DFT results

crystal  functional  remark  result
reaction Ta(CH3O)* → Ta* + CH3O* on N-terminated ε-TaN(10-11)  rev-vdW-DF2  -  Ta-O distance in the transition state (breaking bond) 2.74 Å; magnitude of the transition state's imaginary frequency (rigid slab) 129 cm-1; net Bader charge on the adsorbate in the transition state 0.38 e; zero-point correction to the forward barrier -0.02 eV
dissociation of adsorbed Ta(CH$_{3}$O)$_{4}$ into adsorbed Ta(CH$_{3}$O)$_{3}$ and CH$_{3}$O on the Si-terminated TaSi$_{2}$(10$\bar{1}$2) surface  rev-vdW-DF2  -  Ta-O distance in the transition state (breaking bond) 3.33 Å; magnitude of the transition state's imaginary frequency (rigid slab) 138 cm-1; net Bader charge on the adsorbate in the transition state -0.96 e; zero-point correction to the forward barrier -0.01 eV
dissociation of adsorbed Ta(CH$_{3}$O)$_{2}$ into adsorbed Ta(CH$_{3}$O) and CH$_{3}$O on the Al-terminated Al$_{3}$Ta(110) surface  rev-vdW-DF2  the saddle has no imaginary mode on a rigid slab; an earlier saddle may be higher  Ta-O distance in the transition state (breaking bond) 3.03 Å; net Bader charge on the adsorbate in the transition state -1.44 e; zero-point correction to the forward barrier 0.00 eV